At the r2SCAN level, tetragonal intermetallic YAg4Al8 [#139] shows a plasma frequency of 4.50 eV, a rms Fermi velocity of 7.17 ×10⁵ m/s, a resistivity times mean free path of 18.5 ×10⁻¹⁶ Ω m², a lowest plasma frequency of 4.38 eV, a highest plasma frequency of 4.74 eV and a resistivity times mean free path along best axis of 17.0 ×10⁻¹⁶ Ω m².

At the r2SCAN level, monoclinic Sc6Sb2Te3Se [#12] shows a plasma frequency of 2.59 eV, a rms Fermi velocity of 3.60 ×10⁵ m/s, a resistivity times mean free path of 28.1 ×10⁻¹⁶ Ω m², a lowest plasma frequency of 2.03 eV, a highest plasma frequency of 3.18 eV and a resistivity times mean free path along best axis of 19.5 ×10⁻¹⁶ Ω m².

According to r2SCAN, tetragonal intermetallic CrRh6Zn [#123] has a plasma frequency of 4.28 eV, a rms Fermi velocity of 2.88 ×10⁵ m/s, a resistivity times mean free path of 8.94 ×10⁻¹⁶ Ω m², a lowest plasma frequency of 3.61 eV, a highest plasma frequency of 4.58 eV and a resistivity times mean free path along best axis of 7.93 ×10⁻¹⁶ Ω m².

According to r2SCAN, monoclinic Ge14Si17P [#6] has a plasma frequency of 1.66 eV, a rms Fermi velocity of 4.65 ×10⁵ m/s, a resistivity times mean free path of 96.9 ×10⁻¹⁶ Ω m², a lowest plasma frequency of 0.61 eV, a highest plasma frequency of 2.42 eV and a resistivity times mean free path along best axis of 58.0 ×10⁻¹⁶ Ω m².